Computed values

* an O vacancy near the interface of amorphous HfO2 on amorphous Al2O3, 1.9 Å into the amorphous HfO2 from interface 1, total charge +2, reaction: H in the O vacancy + H on a nearby anion → the vacancy + H2: HSE06 + transition-state theory with a kT/h prefactor (remark: one path at one site in one model; the reactants have a lower arrangement; not checked against measurements) log10 of the zero-point-corrected forward rate per second (at 125 °C) 5.3, log10 of the zero-point-corrected forward rate per second (at 400 °C) 8.6
* NbBe2 (space group Fd-3m), r2SCAN structure: r2SCAN + Boltzmann transport with a constant relaxation time (remark: this method missed its lab check on Hall coefficients for a constant mean free path) ordinary weak-field Hall coefficient at 295 K (negative if electron-like) 3.14 ×10⁻¹⁰ m³/C
* tetragonal HfO2:Sn (P42/nmc, Sn at 3.12% of cations), stress-free, one quasi-random Hf31SnO64 cell: HSE06 on r2SCAN+rVV10 geometries (remark: not checked against measurements) highest filled level relative to the polar Pca21 phase's (aligned at the anions) -0.15 eV, lowest empty level relative to the polar Pca21 phase's (aligned at the anions) 0.20 eV
* a free-standing (010) film of 6 cation layers cut from polar orthorhombic (Pca21) HfO2, polar axis c, with 2 HCl taken up on each face per 26 Å² cell: one-shot HSE06 on r2SCAN+rVV10 orbitals and geometries (remark: not checked against measurements; sensitive to the arrangement of H; the k-mesh can miss a band edge) ionisation energy (mean of both faces) 8.66 eV, electron affinity (mean of both faces) 3.29 eV, calculated band gap (counting any surface states) 5.37 eV
* Mg on In's site with added H near the interface of amorphous Al2O3 on amorphous In3GaZn2O8, 2.4 Å into the amorphous In3GaZn2O8 from interface 1: HSE06 hybrid DFT (remark: one site in one model; a metastable level; the glass itself may hold the carrier; this method missed its lab check) transition level above valence band of amorphous In3GaZn2O8 (+2/+1) 1.85 eV, transition level above valence band of amorphous In3GaZn2O8 (+1/0) 0.31 eV
* gaseous GeH(OH)⁺, doublet, cation of: hydrido(hydroxo)germanium: ωB97X-D3(BJ) Ge-H distance (center to ligand) 1.569 Å, Ge-O distance 1.701 Å, H-Ge-O angle 110 degrees
* an adlayer of Cp on Ir(111), 1.03 nm² cell: rev-vdW-DF2 work function (3.9 per nm²) 3.44 eV, mean Bader charge per adsorbate (3.9 per nm²) -0.31 e
* hydroxylated m-ZrO2(-111) with 4.5 bridging OH groups per nm², reaction O-H* + Zr(NEtMe)4 → O-Zr(NEtMe)3* + HNEtMe (first ligand exchange), 1.33 nm² cell: transition-state theory on r2SCAN+rVV10 (remark: this method missed its lab check on barriers; crowded by its periodic images) log10 of the rate constant of crossing the barrier in s⁻¹ (from the adsorbed state, 100 °C) 9.9, log10 of the rate constant of crossing the barrier in s⁻¹ (from the adsorbed state, 200 °C) 10.6, log10 of the rate constant of crossing the barrier in s⁻¹ (from the adsorbed state, 300 °C) 11.0, log10 of the rate constant of crossing the barrier in s⁻¹ (from the adsorbed state, 400 °C) 11.3
* Al1 Cu1 (space group C2/m), Al vacancy (V_Al), cell with β = 125°: RPBE (remark: not checked against measurements; its lowest form is Cu vacancy plus Cu on Al's site) binding energy (positive if they attract) (Cu vacancy and Cu on Al's site) -0.02 eV
* Mo1 Si2 (space group I4/mmm), Sn-for-Si substitution (Sn_Si): PBEsol on r2SCAN geometries (remark: not checked against measurements; may not be converged with the cell's size) solution energy (against bulk Sn and bulk Si) 2.10 eV
* Cu (space group Fm-3m), impurity-diffusion jump of one magnesium atom into a neighboring copper vacancy, 2.53 Å jump with fractional vector 0, 0.5, 0.5: DFT (PBEsol) (remark: not checked against measurements) energy barrier 0.29 eV
* α-Al2O3 (space group R-3c), P on O's site, net spin 0 μB at charge +1 and 1 μB at charge 0: DD-r2SCAN (remark: a lower electronic state was found; such values missed their lab check) vertical emission energy if radiative (electron capture at charge +1) 2.11 eV, vertical photoionization energy (electron release from charge 0) 7.64 eV, vertical emission energy if radiative (hole capture at charge 0) 2.51 eV, vertical photoionization energy (hole release from charge +1) 8.04 eV
* clean tungsten (110) surface, ordered monolayer of the alcohol C12H26O (R-OH → RO* + ½ H2, R = dodecyl), 3.54 molecules per nm², 1 per cell: r2SCAN+rVV10 on rev-vdW-DF2 geometries (remark: this kind of calculation missed its lab check; such changes were mostly too negative) change in work function on coating -2.23 eV
* α-AlF3(01-12) decorated with a single added AlF3 unit, reaction Al* + 3 F* + 2 pyridine(g) → AlF3(py)2(g) (py = pyridine) at the added Al atom (originally bonded to 5 F), 1.92 nm² cell: ωB97M-V//r2SCAN+rVV10 (remark: not checked against measurements) overall reaction energy per atom removed 0.54 eV
* wurtzite AlN with Sc on 33.3% of the cation sites, with the dopants confined to every second basal plane, stress-free, Al32Sc16N48 cell, single domain: r2SCAN+rVV10 clamped-ion piezoelectric constant e33 -0.55 C/m², internal-strain part of the piezoelectric constant e33 2.50 C/m², clamped-ion elastic constant C33 365 GPa
* CsCl-type LuCd (space group Pm-3m), r2SCAN structure: LAK ballistic conductance per area (across the (001) plane) 0.546 ×10¹⁵ S/m², ballistic conductance per area (across the (110) plane) 0.630 ×10¹⁵ S/m², ballistic conductance per area (across the (111) plane) 0.657 ×10¹⁵ S/m²